| compound | space group | system | functional | remark | result |
|---|---|---|---|---|---|
| reaction HCl* → Cl* + H* on Si-terminated CoSi2(111) precovered with 2.0 Co(Cp) per nm² | - | 1.49 nm² surface supercell | r2SCAN+rVV10//rev-vdW-DF2 | the same calculation in rev-vdW-DF2 missed its lab check on clean surfaces' barriers; the barrier may be too low, as DFT didn't follow the whole path | activation energy from the adsorbed reactant 0.02 eV; reverse barrier referenced to the products adsorbed separately 1.19 eV |
| reaction Rh(EtCp)(chd)* → Rh(EtCp)* + chd* on Rh(211) | - | chd: 1,3-cyclohexadiene | r2SCAN+rVV10//rev-vdW-DF2 | this method puts whole depositions too far uphill; the slab's lower magnetic state isn't used | ΔE_rxn (species adsorbed separately) -1.86 eV |
| bare (110)-oriented molybdenum surface | - | surface Mo atom (bonded to 10 Mo, and to 2 C of the adsorbate; 0.1 Å above the adsorbate-free surface's top heavy atom; one of 2 alike) beside intact adsorbed benzene, areal coverage of 0.89 per square nanometer | r2SCAN on r2SCAN+rVV10 geometries | - | net Bader charge of the molybdenum atom in the ground state 0.28 e; Bader charge on Mo in the core-hole state, including the charge of the hole -0.18 e |
| KTaO3 in its perovskite form | - | (001)-oriented film under -2% biaxial strain, space group P4mm, pseudocubic setting with a ≤ b | DFT-LDA | the same calculation in PBEsol on the r2SCAN+rVV10 structure missed its lab check | ε∞,aa 5.34; high-frequency relative permittivity ε∞ in the b direction 5.34; c-axis electronic dielectric constant 5.01 |
| low-density non-crystalline InGaZnO4 (mass density 4.75 g/cm³) | - | Ga atom (bonded to 4 O and 1 H; to 4 O without the defect; 2.00 Å from the defect) at interstitial H (charge -1; as H on metal; nearest metals Ga at 1.6 Å, Ga at 2.0 Å, Ga at 2.8 Å, Zn at 3.3 Å and In at 3.4 Å) | LAK on r2SCAN geometries | such values missed their lab check; a learned potential made the glass; usually not the lowest form at this charge | ⁷¹Ga C_Q -16.6 MHz |
| Ir adatoms on an Ir(211) slab | - | 1.09 nm² surface supercell | RPBE//rev-vdW-DF2 | not checked against measurements | average formation energy per adsorbed species at 0.9 per square nanometre, referred to solid iridium 0.47 eV; average formation energy per adsorbed species at 5.5 per square nanometre, referred to solid iridium 0.03 eV; average formation energy per adsorbed species at 11.0 per square nanometre, referred to solid iridium 0.04 eV; average formation energy per adsorbed species at 16.4 per square nanometre, referred to solid iridium 0.03 eV; average formation energy per adsorbed species at 18.3 per square nanometre, referred to solid iridium 0.27 eV |
| (10-10) surface of β-Si3N4 bearing 4.5 NH2 and 4.5 NH per square nanometer | - | band of the N-H stretch of NH bonded to two Si (6 modes per cell), 1.3 nm² supercell | GGA-PBEsol | not checked against measurements; rough, from few k-points | sum of the two in-plane components of the infrared intensity per cell 450 km/mol |
| substrate-free HfO2 film 8 cation layers thick, cut parallel to the (-101) plane of the monoclinic P21/c crystal | - | uncapped, biaxial strain: +3% | one-shot HSE06 on r2SCAN+rVV10 orbitals and geometries | not checked against measurements; the k-mesh can miss a band edge | mean IE of the two faces 7.31 eV; mean of the top- and bottom-surface EAs 1.47 eV; calculated band gap Eg (counting any surface states) 5.83 eV |
| clean C54 TiSi2(001) surface | - | surface Ti atom (bonded to 8 Si, and to Cl and Ta of the adsorbate; level with the adsorbate-free surface's top heavy atom; one of 2 alike) beside reacted TaCl5 (split into Cl4Ta (on Si and Ti) and Cl (on Ti)), areal coverage of 0.64 per square nanometer | PBEsol ΔSCF on r2SCAN+rVV10 geometries | its lab check passed, but had no case like this; the thin slab distorts; the surface is metastable, as it has a lower form; other products may be lower | Ti 2p3/2 chemical shift referenced to the substrate's own Ti 2p3/2 line 0.60 eV |
| [Ru(C5H7O2)(H2O)4]⁺ dissolved in water | - | octahedral, singlet, ligand bound by 2 carbonyl O; ligand, in any protonation state: acetylacetonate | ωB97M-V/SMD//B3LYP-D4 with no outer waters | a structure keeps a stray imaginary mode | IAO partial charge of Ru 0.90 e; intrinsic atomic orbital charge on the acetylacetonate ligand -0.53 e; average net charge per water ligand from IAO population analysis 0.16 e; most positive IAO partial charge among the hydrogen atoms 0.433 e |
| amorphous SiO2 surface with an OH density of 4.1 nm⁻² | - | reaction [C2H2N3]* + Ru(tmm)(CO)3 → [C2H2N3]Ru(tmm)(CO)2* + CO (Ru(tmm)(CO)3 = tricarbonyl(trimethylenemethane)ruthenium) at a full inhibitor layer of 1,2,4-triazole (bound by triazole + OH* → C2H2N3* + H2O; 3.4 per nm²), 1.45 nm² surface unit cell | r2SCAN+rVV10 | an unconfirmed saddle; one patch of a glass that a learned potential made; the slab has a lower form | TS bond length of the reacting Ru–N pair 2.74 angstrom; TS bond length of the reacting Ru–C pair 2.58 angstrom |
| AlN(10-10) with NH2 on every surface Al and H on every surface N, one per atom | - | reaction N-H* + N-Hf(NH2)3* → (N)2Hf(NH2)2* + NH3 (condensation; following N-H* + HfCl4 → N-HfCl3* + HCl and then N-HfCl3* + NH3 → N-HfCl2(NH2)* + HCl and then N-HfCl2(NH2)* + NH3 → N-HfCl(NH2)2* + HCl and then N-HfCl(NH2)2* + NH3 → N-Hf(NH2)3* + HCl; the grafted Hf is bonded to one NH and one NH2 of the surface), surface cell area 0.93 nm² | rev-vdW-DF2//r2SCAN+rVV10 | not checked against measurements | reaction energy with products at infinite separation 1.36 eV; best-site reaction energy, products separated -0.22 eV; reaction energy to the adsorbed products, before desorption 0.21 eV; desorption energy of the volatile product 1.15 eV |
| F/a-Al2O3 at 7.2 F atoms nm⁻² | - | C atom (bonded to 3 H, and to Al of the surface) of intact adsorbed AlMe3, areal coverage of 0.90 per square nanometer | HSE06 ΔSCF on r2SCAN+rVV10 geometries | its lab check passed, but had no case like this; one small patch, and a learned potential made the glass; the surface is metastable, as it has a lower form; partly dissociated, with a bond stretched by over 18%; at best metastable, as a reacted form is lower; a bond of the surface opens | C 1s binding energy (referenced to the vacuum level of the adsorbate-free surface, calibrated to one measured line) 290.61 eV |
| reaction Ru(EtCp)* + H* → Ru* + EtCpH* on Ru(10-11) | - | EtCpH: 1-ethylcyclopentadiene | harmonic transition-state theory on optB88-vdW//rev-vdW-DF2 | the same calculation in rev-vdW-DF2 missed its lab check on barriers; the saddle is only one stage's, and another may be higher; DFT didn't follow the whole path | log10 of the forward rate coefficient in s⁻¹ per surface site at 200 °C, for unit coverages of the reactants -12.9; log10 of the forward rate coefficient in s⁻¹ per surface site at 300 °C, for unit coverages of the reactants -8.6; log10 of the forward rate coefficient in s⁻¹ per surface site at 400 °C, for unit coverages of the reactants -5.6; log₁₀(k_−1/s⁻¹), reverse step, per site with θ = 1 for each reacting adsorbate, T = 300 °C -1.7 |
| Si | #227 | nitrogen interstitial at the 90° Shockley partial, Burgers vector 1/6⟨112⟩, line along ⟨110⟩, glide plane (111), core structure: glide set, with the single-period reconstruction, one defect per 15.4 Å of line | r²SCAN | - | nearest-neighbor distance of N at the dislocation core, charge state 0 1.76 angstrom; Loewdin partial charge of the nitrogen atom at the dislocation core, for overall defect charge 0 -0.92 e; distance of the lowest-energy site from the dislocation core centre, charge state 0 0.6 angstrom; ΔV/V (Voronoi) of its most favorable site in the clean core (q = 0) -0.4 % |
| random bcc W0.917Re0.083 alloy | - | - | r²SCAN | - | average net atomic charge of W from Bader analysis 0.06 e; average net atomic charge of Re from Bader analysis -0.68 e |
| Zr3Al3C5 | #194 | r2SCAN-relaxed structure | LAK | - | ballistic conductance per unit area across the (0001) plane 0.0330 ×10¹⁵ S/m²; ballistic conductance per unit area across the (10-10) plane 0.283 ×10¹⁵ S/m²; ballistic conductance per unit area across the (11-20) plane 0.285 ×10¹⁵ S/m²; ballistic conductance per unit area across the (10-11) plane 0.282 ×10¹⁵ S/m² |
| zinc-blende GaSb | - | Cr_Ga | HSE | a charge may not be stable; this method missed its lab check | lower end of the stable charge-state range -2 e |
| reaction SiI* + H* → HI* + Si* on Si-terminated hexagonal MoSi2(10-11) | - | - | optB88-vdW//rev-vdW-DF2 | the same calculation in rev-vdW-DF2 missed its lab check; no saddle was found on the path | energy barrier of the proposed pathway from the isolated adsorbed reactants 1.64 eV |
| interfacial Co in the Ru(0001)/Ti(0001) coincidence cell | - | interfacial solute density of one atom per 1.01 nm², 16:13 surface cells in coincidence at 13.9°, titanium layer strained by 2.2% and 2.2% | GGA-PBEsol | the same calculation in r2SCAN missed its lab check; an idealized interface, with no sites tried inside the Ti; the conductor would break within itself first | Rice-Wang change in work of separation per solute atom, solute on the Ti fracture surface (negative if embrittling) 0.32 eV |
| single Na adatom on free-standing pristine monolayer h-BN under 2% biaxial tensile strain | - | - | HSE06+rVV10 on r2SCAN+rVV10 geometries | not checked against measurements | permeation barrier across the sheet, referenced to the landing site 9.47 eV |
| RuAl | #221 | oxygen trapped by the ruthenium vacancy, O with 2 Al and 3 Ru neighbors, including Ru vacancy formation, chemical potentials from gaseous O2 for O and the pure element for Ru | RPBE on rescaled r2SCAN geometries | not checked against measurements | solution energy without ZPE correction 0.36 eV; ZPE-corrected solution energy (ZPE from r2SCAN) 0.40 eV |
| CO_ad → Cad + O_ad on the (111) surface of Pt | - | - | RPBE//rev-vdW-DF2 | - | activation energy from the adsorbed reactant 3.86 eV; energy of the activated complex relative to the reactant in the gas phase 2.45 eV |
| monoclinic ZrO2 | #14 | W_Zr, defect charge of +2 | r²SCAN | - | O Bader charge (one atom, 3.7 Å from the defect center) -1.29 e; Zr Bader charge (one atom, 4.0 Å from the defect center) 2.68 e |
| the aqueous cleavage of the Si-Si bond of SiH3-SiH3 (a cluster model of silicon) by HO2⁻ (keeping its O-O bond) | - | 3 further explicit waters, etchant at 1 mol/L, associative path | r2SCAN-D4/SMD//B3LYP-D4 | this method missed its lab check | activation free energy at 25 °C (largest rise from the reactants or any earlier minimum) 59.9 kJ mol⁻¹; decadic logarithm of the Eyring–Polanyi rate per bond in s⁻¹ at 25 °C with etchant at 1 mol dm⁻³ 2.3 |
| SiOCH3 on the Si-terminated (10-12) surface of TaSi2 | - | - | optB88-vdW//rev-vdW-DF2 | the same calculation in rev-vdW-DF2 missed its lab check | E_f (vs. CH4(g), H2O(g), SiH4(g), H2(g)) -0.31 eV |
| amorphous indium gallium zinc oxide with an atomic ratio of In:Ga:Zn = 2:1:1 | - | O atom (bonded to 1 In, 1 Ga and 2 Zn; 2.70 Å from the defect) at interstitial H (charge -1; as a hydroxyl; nearest metals Zn at 2.1 Å, Zn at 2.3 Å, Ga at 2.3 Å, In at 2.7 Å and In at 3.0 Å) | r²SCAN | such values missed their lab check; a learned potential made the glass; it may ionize in a larger cell; metals trap two of the electrons, and in HSE06 such forms are almost never as stable as charge +1; the sign means little, as η is near 1 | electric quadrupole coupling constant C_Q of the O-17 nucleus 2.77 MHz; EFG asymmetry parameter η 0.90 |
| CNC(CH3)NC* → CNC(CH2)NC* + H* on Co(0001) | - | - | RPBE//rev-vdW-DF2 | - | activation energy from the adsorbed reactant 2.10 eV |
| gaseous Co(CH3O)Cp | - | - | ωB97M-V//ωB97X-D3(BJ) | - | ground-state spin multiplicity 4 |
| isolated neutral K–Ag atom pair | - | collision: head-on, energy: CM frame, electronic state: lowest found | scalar-relativistic ωB97M-V | not checked against measurements | distance of closest approach r0 at E = 1000 eV 0.586 angstrom; distance of closest approach r0 at E = 3000 eV 0.398 angstrom |
| NiSi2 | #225 | random substitution of silicon by nickel, 5.8 defects per 100 lattice sites, i.e. 9% of the Si sublattice | GGA-PBEsol | - | r.m.s. atomic displacement √⟨u²⟩ relative to the lattice sites 0.12 angstrom; largest principal strain against the perfect crystal at equal volume (in any cell, uncertain by up to 2 points) 0.6 % |
| hydrogen-covered 4H-SiC(0001) | - | reaction CH4(g) + H* → CH3* + H2(g) (exchange with a surface group; the two bonds swap partners) at a surface Si atom, surface cell area 0.98 nm² | ωB97M-V//r2SCAN+rVV10 with a CCSD(T) cluster correction | not checked against measurements | Ea (relative to the adsorbed state) 3.71 eV; TS energy vs. separated reactants 3.60 eV; backward barrier from the adsorbed products 3.50 eV; ΔE‡_overall, largest rise from any state to a subsequent one, desorption step included 3.71 eV |